Computed values

## zinc-blende Si0.5Ge0.5, germanium–silicon divacancy, alloy with ordered site occupancies, energetically preferred defect structure taken separately for each charge
hybrid DFT (HSE06) results
remark: the spin is unsure; it may have changed its form; not checked against measurements
CTL (-2/-3) from the valence band edge at -1% strain, [110] uniaxial loading, most favourable orientation: 0.834 eV

## diamond cubic Si [Fd-3m], Cu on Si's site, in its lowest form at each charge
hybrid DFT (HSE06) results
remark: the spin is unsure; it may have changed its form
CTL (-1/-2) from the valence band edge at -1% strain, [110] uniaxial loading, most favourable orientation: 0.900 eV